Calculated properties

When CsSiS₃ (P1̄) (+1.5% uniaxial strain along [100]) is calculated with PBEsol, the static dielectric constant ε0 is 9.